{"formula": "In diffusion along the Σ7 (21-30)[0001] symmetric tilt grain boundary in hcp Ru", "xc": "DFT-PBEsol", "remark": "the same calculation in r2SCAN missed its lab check", "segregation energy, E_seg, with respect to the most stable bulk site in Ru (negative for attraction) [eV]": -1.85}